Calculated properties

Crystal, Space group, System, Method, Remark, Result, measured
monoclinic CaV2O6, C2/m, -3% (001) biaxial strain, DFT-r2SCAN, -, static εr 10.0, "unstrained CaV2O6 (C2/m): static permittivity = 10.2 (ceramic, microwave frequency)"
monoclinic InAu2Bi, Pm, at p = 4 GPa, DFT (LDA), -, electronic DOS in a window of about ±0.2 eV centered on the Fermi energy 0.381 states/eV per atom; avg. Fermi velocity vF 9.633 10⁵ m/s, -
rhombohedral Cd2HgZnS4, R3m, +2% [1-100] uniaxial strain, DFT-PBEsol, without LO-TO splitting, highest Γ-point phonon frequency 319 1/cm, -
monoclinic Ag3AlGa2O6, C2/m, -, MS-PBEl, -, calculated min. direct gap 1.131 eV, -
trigonal Ti2Mo3WC3, P3m1, -, DFT-PBEsol, -, bulk resistivity at room temperature 23.1 micro-ohm cm, -
trigonal MgCd3Hg2Se6, P3m1, -, DFT-HSE06, -, lowest zone-centre optic mode frequency (negative when imaginary) 20.15 1/cm, -
tetragonal Al2BP2As, I-4m2, +1% [100] uniaxial strain, TASK, -, calculated min. direct gap 1.338 eV, -
PtNi4, I4/m, -, PBEsol+DMFT, -, calculated energy band gap 0.00 eV, -